Computed values

Task: estimate the RPBE//r2SCAN+rVV10 result for the etch step (*Si)SiI3 + HI(g) → *SiH + SiI4(g) (HI breaking the last Si-Si back bond; once the site has reacted with 2 HI) on H-terminated Si(111) (one H per surface Si atom) (cell area 1.15 nm²) (remark: not checked against measurements; may include the relief of strain in an etched pit; other bonds change too; the product probably lies well above its usual form).
Answer: net energy change from isolated reactants to isolated products -1.45 eV